Within r²SCAN+U and HSE06, BaFeSi4O10 [P21212] is found to have a largest effective transverse piezoelectric coefficient of a clamped film of 0.20 C m⁻² and a max. energy harvesting FoM of 0.5 GPa.
Within r²SCAN+U and HSE06, K2UF6 [P-62m] is found to have a largest effective transverse piezoelectric coefficient of a clamped film of 0.39 C m⁻² and a max. energy harvesting FoM of 2.9 GPa.
Within r2SCAN, trisilver phosphate [R3c, No. 161] is found to have a largest effective transverse piezoelectric coefficient of a clamped film of 0.76 C m⁻² and a max. energy harvesting FoM of 4.5 GPa.
YInS2 [R3m, No. 160] was studied in r²SCAN+rVV10 and r²SCAN, where its largest effective transverse piezoelectric coefficient of a clamped film equals 0.79 C m⁻² and its max. energy harvesting FoM equals 1.5 GPa.
Within r2SCAN, Cs2Al2Si3O10 [Fdd2, No. 43] is found to have a largest effective transverse piezoelectric coefficient of a clamped film of 0.31 C m⁻² and a max. energy harvesting FoM of 1.6 GPa.
La2Fe2S5 [Cmc2_1, No. 36] was studied in r²SCAN and PBEsol+U, where its largest effective transverse piezoelectric coefficient of a clamped film equals 0.63 C m⁻².
beta-La2WO6 [P2_12_12_1, No. 19] was studied in r2SCAN, where its largest effective transverse piezoelectric coefficient of a clamped film equals 0.60 C m⁻² and its max. energy harvesting FoM equals 1.1 GPa.
RbGa3(SeO3)2F6 [P6_3mc, No. 186] was studied in r2SCAN, where its largest effective transverse piezoelectric coefficient of a clamped film equals 0.14 C m⁻² and its max. energy harvesting FoM equals 0.26 GPa.
Within r²SCAN+rVV10 and r²SCAN, Ba2ScAlS5 [Cmc21] is found to have a largest effective transverse piezoelectric coefficient of a clamped film of 0.37 C m⁻² and a max. energy harvesting FoM of 1.3 GPa.
KNaSnF6 [Pna21] was studied in r2SCAN, where its largest effective transverse piezoelectric coefficient of a clamped film equals 0.16 C m⁻² and its max. energy harvesting FoM equals 0.68 GPa.
Ta3AsP6O24 [R3, No. 146] was studied in r2SCAN, where its largest effective transverse piezoelectric coefficient of a clamped film equals 1.15 C m⁻².
Within r2SCAN, Ho(CH3ON)2(HCO2)3 [C2, No. 5] is found to have a largest effective transverse piezoelectric coefficient of a clamped film of 0.20 C m⁻² and a max. energy harvesting FoM of 0.7 GPa.
Within r²SCAN+rVV10 and r²SCAN, Ba2BiAlSe5 [Cmc2_1, No. 36] is found to have a largest effective transverse piezoelectric coefficient of a clamped film of 0.40 C m⁻² and a max. energy harvesting FoM of 1.2 GPa.
LiTl3Mo2O8 [P6_3mc, No. 186] was studied in r2SCAN, where its largest effective transverse piezoelectric coefficient of a clamped film equals 0.80 C m⁻² and its max. energy harvesting FoM equals 3.7 GPa.
Ag3In2GaSe6 [C2, No. 5] was studied in r²SCAN+rVV10 and r²SCAN, where its largest effective transverse piezoelectric coefficient of a clamped film equals 0.38 C m⁻² and its max. energy harvesting FoM equals 1.5 GPa.